compound, space group, theory, result, lab value
Lu₂W₃O₁₂, No. 155, HSE, calculated minimum direct energy gap 5.62 eV, -
BaCuFeF₇, No. 9, r²SCAN, calculated minimum direct energy gap 1.13 eV, -
Rb₂Ac₃AsS₄, No. 166, HSE, calculated minimum direct energy gap 2.15 eV, -
Rb2NaTlTe4, P-6m2, HSE, calculated minimum direct energy gap 1.32 eV, -
AgInSeS, No. 24, HSE, calculated minimum direct energy gap 1.22 eV, -
Hg3Se2S, C2, HSE06+D3, calculated minimum direct energy gap 1.47 eV; mass density 9.02 g cm⁻³; energy above the convex hull of competing phases 4 meV atom⁻¹, -
Tl3Zn2F7, R3m, HSE, calculated minimum direct energy gap 4.97 eV, -
C8H6O4S2, P-1, r²SCAN+D4, calculated minimum direct energy gap 1.91 eV, -
GaHfS3, P3m1, HSE, calculated minimum direct energy gap 2.35 eV, -
Cs₂AgCl₄, No. 123, HSE, calculated minimum direct energy gap 1.75 eV; mass density 3.05 g cm⁻³; energy above the convex hull of competing phases -12 meV atom⁻¹, -
NaCaSb, No. 194, HSE, calculated minimum direct energy gap 0.60 eV, -
GdSeF, No. 129, r²SCAN, calculated minimum direct energy gap 1.19 eV, -
Na₃AgCu₂O₆, No. 47, HSE, calculated minimum direct energy gap 2.03 eV, -
LiAl(CN2)2, Pnnm, GGA-PBEsol, calculated minimum direct energy gap 3.45 eV, -
monticellite (CaMgSiO4), Pnma, HSE, calculated minimum direct energy gap 6.52 eV; mass density 3.05 g cm⁻³; energy above the convex hull of competing phases -17 meV atom⁻¹, "density 3.046 g/cm³ (monticellite, 298 K)"
Be₅P₄N₁₀, No. 81, GGA-PBE, calculated minimum direct energy gap 3.66 eV, -
Cs₂Zn₃Se₄, No. 72, HSE, calculated minimum direct energy gap 3.29 eV, -
Ba₄CaO₅, No. 166, HSE, calculated minimum direct energy gap 3.46 eV, -
ThZnAsN, No. 129, HSE, calculated minimum direct energy gap 1.00 eV, -
LuBS₃, No. 33, HSE, calculated minimum direct energy gap 3.32 eV, -
Mn₃V₂O₈, No. 12, r²SCAN+U, calculated minimum direct energy gap 0.59 eV, -
K₂As, No. 166, HSE, calculated minimum direct energy gap 0.57 eV; mass density 2.48 g cm⁻³; energy above the convex hull of competing phases 24 meV atom⁻¹, -
BaGe₂S₅, No. 157, HSE, calculated minimum direct energy gap 2.65 eV, -
Cs₂Nb₃Re₃Se₆, No. 174, r²SCAN+rVV10, calculated minimum direct energy gap 0.90 eV, -